When Si(GeH3)(OH)2–GeH3 + H2O (aqueous Si–Ge cleavage, SiGe cluster model) (microsolvated by 6 additional waters, in pure water, associative channel) is calculated with ωB97M-V/SMD//B3LYP-D4 (remark: this method missed its lab check), the electronic energy of the product complex relative to the isolated reactants is -134.3 kJ mol⁻¹.

When the aqueous cleavage of the Si-O bond of Si(OH)3-OGe(OH)3 (a cluster model of SiGe's oxide) by HF with H3PO4 (explicit solvation by 3 extra waters, 1 molar etchant in preassociated form, associative channel) is calculated with ωB97M-V/SMD//B3LYP-D4 (remark: this method missed its lab check), the electronic energy of the product complex relative to the isolated reactants is -82.3 kJ mol⁻¹.

When Si–C bond cleavage by aqueous NH2O⁻ in the low-k organosilicate cluster model Si(OH)2F-CH3 (associative pathway, 3 additional explicit waters, etchant concentration 1 mol/L) is calculated with ωB97M-V/SMD//B3LYP-D4 (remark: this method missed its lab check), the electronic energy of the product complex relative to the isolated reactants is -176.5 kJ mol⁻¹.

We ran ωB97M-V/SMD//B3LYP-D4 on the aqueous-phase hydrolysis of the Al-As linkage by H3O⁺ in the AlCl2(H2O)-AsH2 cluster representing AlAs (explicit solvation by 3 extra waters, 1 molar etchant, hydrolytic mechanism) (remark: this method missed its lab check; includes the metal's uptake of water; the metal may hold too few waters) and found that its electronic energy of the product complex relative to the isolated reactants is -157.5 kJ mol⁻¹.

We ran ωB97M-V/SMD//B3LYP-D4 on the aqueous cleavage of the Ti-N bond of Ti(OH)3-NHTi(OH)3 (a cluster model of the oxidised surface of a nitride of Ti) by oxalic acid (3 further explicit waters, etchant at 1 mol/L, a path on which the metal first binds the new group) (remark: this method missed its lab check; includes the metal's uptake of water; the metal may hold too few waters; forms with a further bridge, which can be much lower, were left out) and found that its electronic energy of the product complex relative to the isolated reactants is -242.2 kJ mol⁻¹.

We ran ωB97M-V/SMD//B3LYP-D4 on the aqueous cleavage of the Si-Si bond of SiF-Si across the dimer of a nine-atom cage cut from Si(100) and capped with H (a cluster model of silicon) by water (microsolvated by 3 additional waters, in pure water, associative channel) (remark: this method missed its lab check) and found that its electronic energy of the product complex relative to the isolated reactants is -117.8 kJ mol⁻¹.

We ran ωB97M-V/SMD//B3LYP-D4 on Si–O bond cleavage in Si(OH)2F-OSi(OH)3 (a cluster model of SiO2) by H3PO4 in aqueous solution (associative pathway, 6 additional explicit waters, etchant concentration 1 mol/L) (remark: this method missed its lab check) and found that its electronic energy of the product complex relative to the isolated reactants is -60.8 kJ mol⁻¹.

We ran ωB97M-V/SMD//B3LYP-D4 on the Si(OH)3-OSi(CH3)3 cluster (model of a silylated oxide or low-k film) undergoing Si-O bond scission by water with H3PO4 assistance in aqueous solution (associative pathway, 3 additional explicit waters, etchant concentration 1 mol/L) (remark: this method missed its lab check) and found that its electronic energy of the product complex relative to the isolated reactants is -30.1 kJ mol⁻¹.

When the aqueous cleavage of the Si-Si bond of Si(OH)3-SiH2SiH3 (a cluster model of silicon) by OH⁻ (3 further explicit waters, etchant at 1 mol/L, associative path) is calculated with ωB97M-V/SMD//B3LYP-D4 (remark: this method missed its lab check), the electronic energy of the product complex relative to the isolated reactants is -185.5 kJ mol⁻¹.

When the wet-etch step in which HF in water breaks the Ge-O bond of Ge(OH)3-OSiH3 (cluster model of the oxide formed on SiGe) (no additional explicit H2O molecules, 1 mol/L etchant, associative route) is calculated with ωB97M-V/SMD//B3LYP-D4 (remark: this method missed its lab check), the electronic energy of the product complex relative to the isolated reactants is -36.1 kJ mol⁻¹.

We ran ωB97M-V/SMD//B3LYP-D4 on Zr–O bond cleavage in Zr(OH)3-OZr(OH)3 (a cluster model of ZrO2) by H3PO4 in aqueous solution (extra explicit waters: 4, etchant: 1 M, path: new group binds to the metal first) (remark: this method missed its lab check; includes the metal's uptake of water; the metal may hold too few waters; forms with a further bridge, which can be much lower, were left out) and found that its electronic energy of the product complex relative to the isolated reactants is -197.5 kJ mol⁻¹.

We ran ωB97M-V/SMD//B3LYP-D4 on the oxidative attack of H2O2 on the Al–As bond of the Al(OH)2(H2O)–AsH2 cluster model of AlAs in water (explicit solvation by 3 extra waters, 1 molar etchant, oxidation in more than one elementary step) (remark: this method missed its lab check; includes the metal's uptake of water; the metal may hold too few waters) and found that its electronic energy of the product complex relative to the isolated reactants is -458.3 kJ mol⁻¹.